r²SCAN+U run on TlW2MoO8 (space group P-3m1) finished: ab-plane hole mass = 2.1 m_0
r²SCAN+U run on LiGaUCl6 (space group P-31c) finished: ab-plane hole mass = 1.4 m_0, hole effective mass along [001] = 4.6 m_0
r²SCAN+rVV10 run on Se (space group Cc) finished: valence-band hole effective mass at an angle of 3° to the reciprocal axis c* = 0.68 m_0, hole effective mass along the b axis = 2.5 m_0, hole effective mass mh* at 3° from [100] = 2.8 m_0 [expt.: Se (trigonal, P3121): hole mass = 1.4 m_e (density-of-states)]
r²SCAN run on ordered Ba0.5Ca0.5F2 (space group P4/mmm) finished: ab-plane hole mass = 3.7 m_0, hole effective mass along [001] = 2.0 m_0
r²SCAN+rVV10 run on Rb2GdTbTe4 (space group P-3m1) finished: ab-plane hole mass = 0.43 m_0
r²SCAN run on K3Ca2NpO6 (space group C2/m) finished: hole effective mass along a direction 17° from [10−1] = 18 m_0, hole effective mass along a direction 13° from [101] = 24 m_0
r²SCAN+rVV10 run on Na2CeNdSe4 (space group P2/m) finished: hole effective mass along the b axis = 24 m_0
r²SCAN run on Cu2ZnF8 (space group P21/c) finished: hole effective mass along the b axis = 1.7 m_0, hole effective mass mh* at 17° from [100] = 28 m_0
r²SCAN+rVV10 run on BaGa2Te2S2 (space group Cccm) finished: hole effective mass along [001] = 0.35 m_0, a-axis hole mass mh,a = 1.0 m_0, hole effective mass along the b axis = 10 m_0
r²SCAN+rVV10 run on Fr3Ag3Bi2 (space group R-3m) finished: ab-plane hole mass = 0.67 m_0, hole effective mass along [001] = 0.83 m_0
r²SCAN run on NaH3As2O7 (space group C2/m) finished: hole effective mass along a direction 6° from [10−1] = 2.9 m_0, valence-band hole effective mass at an angle of 27° to the reciprocal axis c* = 11 m_0, hole effective mass along the b axis = 18 m_0
r²SCAN run on Ba2UO2(PO4)2 (space group C2/m) finished: a-axis hole mass mh,a = 4.0 m_0, hole effective mass along the b axis = 4.7 m_0, hole effective mass mh* normal to the (001) plane = 13 m_0